r2SCAN meta-GGA predicts that FeY2O4 (I4/mmm, #139) (at 4 GPa) has a change in volume of -2.178 %.
r²SCAN+D3(BJ) predicts that AlGa3Se3S (P3m1, #156) (at 1.5 GPa) has a change in volume of -4.226 %.